First-principles data

The etch step HBr(g) → Br (on 2 Ru) + H (on 3 Ru) (HBr breaking its H-Br bond) on bare Ru(10-10) (0.92 nm² cell) was studied in r2SCAN+rVV10 (remark: not checked against measurements; no saddle was found; r2SCAN+rVV10's magnetism here may be an artefact), where its activation energy from the initial state equals 0.00 eV.
a polar o-phase (Pca21) Hf$_{0.5}$Zr$_{0.5}$O$_{2}$ (001) film with 6 layers of metal ions and vacuum on both sides (polar axis along c, alternating Hf and Zr planes, 1 H$_{2}$O adsorbed on each surface and 1 H⁺ transferred from the positive to the negative surface per 26 Å² cell) was studied in one-shot HSE06 on r2SCAN+rVV10 orbitals and geometries (remark: not checked against measurements; sensitive to the arrangement of H; the k-mesh can miss a band edge), where its ionization energy (IE) of the surface toward which the polarization points equals 7.67 eV, its ionization energy of the negative polar surface equals 6.57 eV, its E$_{ea}$ (positively polarised face) equals 2.20 eV, its χ (P⁻ surface) equals 1.11 eV and its calculated band gap (counting any surface states) equals 5.47 eV.
Within ωB97M-V without VV10//ωB97X-D3(BJ), gaseous ClO3F (name: fluorotrioxochlorine) (remark: not checked against measurements) is found to have an orientationally averaged static electronic polarizability of 4.58 Å³.
Within PBEsol ΔSCF on r2SCAN+rVV10 geometries, a Cl atom (bonded to 3 Co of the surface) of reacted AlMe2Cl (split into CH3Al (on Co), CH3 (on Co) and Cl (on Co)) on clean Co(0001) (surface concentration Γ = 1.19 nm⁻²) (remark: its lab check passed, but had no case like this; other products may be lower) is found to have a BE(Cl 2p3/2) relative to the Fermi edge with single-line experimental calibration of 198.77 eV.